compound	case	method	remark	electrostatic potential step at s = 0.34 Å (vacuum above minus below) [V]	electrostatic potential step at s = 0.68 Å (vacuum above minus below) [V]	electrostatic potential step at s = 1.02 Å (vacuum above minus below) [V]	electrostatic potential step at s = 1.35 Å (vacuum above minus below) [V]	electrostatic potential step at s = 1.67 Å (vacuum above minus below) [V]	electrostatic potential step at s = 1.96 Å (vacuum above minus below) [V]
α-In2Se3-like monolayer Ga2S3	at -1% biaxial strain, uniform polarization reversal at fixed lattice, starting with the fourfold metal below and sixfold above, s is the path length over all atoms	r2SCAN+rVV10	not checked against measurements	-1.57	-1.39	-1.10	-0.72	-0.33	0.01